Computed values

| formula | symmetry | method | lowest q = 0 optical phonon frequency ν_opt (minus sign if imaginary) [1/cm] |
|---|---|---|---|
| trigonal Cd2MgTe3 | P3m1, No. 156 | DFT-PBE | 27.37 |
| spinel CdSe4Y2 | - | DFT-PBE | 45.38 |